{"formula": "Mo3Al8", "sg": "C2/m", "case": "(100) surface, 13.5 Å film", "xc": "r2SCAN meta-GGA", "E_surf [J/m^2]": 2.5}
{"formula": "CuSnSbSe3", "sg": "P21/m", "case": "(010) surface, 6.0 Å film", "xc": "HSE12s", "remark": "doubtful: it includes the strain energy of another functional's geometry", "E_surf [J/m^2]": 0.3}
{"formula": "Ga5NP4(100) surface", "sg": "Imm2, #44", "case": "d_slab = 3.7 Å", "xc": "r2SCAN meta-GGA", "⟨dNN⟩ [Å]": 2.113, "film thickness measured between the outermost atomic centers [Å]": 3.056, "smallest interatomic separation [Å]": 1.848}
{"formula": "CoFe2(110) surface", "sg": "I4/mmm, #139", "case": "d_slab = 7.9 Å", "xc": "HSE12s", "remark": "doubtful: the cells may be in different spin or electronic states, so their differences needn't come from the stated change", "net magnetization [μ_B/atom]": 2.7}
{"formula": "Ni2CoFe2Mn(110) surface", "sg": "P4mm, #99", "case": "d_slab = 3.5 Å", "xc": "HSE06 hybrid DFT", "theoretical energy band gap [eV]": 0.0}
{"formula": "MnGe2", "sg": "Fmmm", "xc": "r2SCAN meta-GGA", "average DOS within approximately ±0.4 eV of the Fermi level [states/eV per atom]": 0.545, "spin polarisation near the Fermi level [%]": -20.64, "highest spin magnetic moment among all atomic sites [μB]": 3.398}
{"formula": "SrBa(10-10) surface", "sg": "P-3m1, #164", "case": "d_slab = 3.7 Å", "xc": "r2SCAN meta-GGA", "E_surf [J/m^2]": 0.4}
{"formula": "Hf2Zr2O", "sg": "P4/mmm", "case": "neutral Hf vacancy (12-fold site), 40-atom cell, from the pure elements", "xc": "rev-vdW-DF2", "remark": "doubtful: it includes the strain energy of another functional's geometry", "E_form [eV]": 3.0}
{"formula": "Co6ScGe6(10-11) surface", "sg": "P6/mmm, #191", "case": "d_slab = 11.3 Å", "xc": "r2SCAN+rVV10", "average DOS within approximately ±0.2 eV of the Fermi level [states/eV per atom]": 0.612}
{"formula": "SnHfSr2Ba2S8", "sg": "Pm, #6", "xc": "HSE06 hybrid DFT", "average distance d_avg from Sn to the 4 nearest atoms [Å]": 2.374, "average distance d_avg from Hf to the 4 nearest atoms [Å]": 2.361}
{"formula": "TbNaSe2", "sg": "R-3m, #166", "xc": "TM", "net magnetization [μ_B/atom]": 1.5}
{"formula": "Ni2ZrSi2(100) surface", "sg": "I4/mmm, #139", "case": "d_slab = 11.2 Å", "xc": "vdW-DF-cx", "average DOS within approximately ±0.2 eV of the Fermi level [states/eV per atom]": 0.762}